Formula	Space group	System	Functional	Remark	Result
GeIn2Te4	R3m	substitutional Br impurity at the Te site (next to 3 Ge and 3 In), 25% Br substitution	r²SCAN	-	density of states within about 0.4 eV of the Fermi energy 0.306 states/eV per atom
ordered Sn0.25Ge0.375Si0.375	P1	-	PBEsol	-	computed HOMO-LUMO energy gap ΔEHL 0.015 eV
ordered WS0.5Se1.5	P3m1	-	PBE+D3(BJ)	-	a-axis length 3.247 Å; c-axis lattice parameter 12.63 Å
Na3Cl2Br	P-6m2	neutral Na vacancy (next to 6 Cl), 24-atom cell	r²SCAN	doubtful: the moment doesn't fit the electron count, so bands are partly filled on this k-mesh	total spin magnetic moment of the cell 0.778 μB; maximum local spin moment 0.144 μB
O6Pb2SnTi	I4/m	(100) surface, d_slab = 11.4 Å	PBE	-	electron affinity 3.88 eV
HfO4V	P-421m	(100) surface, d_slab = 9.3 Å	MACE-MPA-0 (machine-learned potential)	-	surface energy σ 0.74 J m-2
TaNb2WRu2	P4mm	Hf substituting for Ta, 1 in 4	PBEsol	-	density of states within about 0.4 eV of the Fermi energy 0.813 states/eV per atom
MnFePtNi9	P4mm	-	PBE	-	E_f -0.08 eV per atom
ordered Ta0.8Nb0.2C	R-3m	-	PET-OMAD-S (machine-learned potential)	-	B0 300 GPa
GeLaO5Y	Pc	neutral H in an interstitial position, 32-atom host supercell	r²SCAN	-	total spin magnetic moment of the cell 1 μB; maximum local spin moment 0.128 μB
GeSi4	Cm	neutral Ge interstitial, 30-atom cell	PBE	-	largest displacement of a host atom 1.378 Å
AgIn2Li2	R3m	-	r²SCAN	-	density of states within about 0.4 eV of the Fermi energy 0.208 states/eV per atom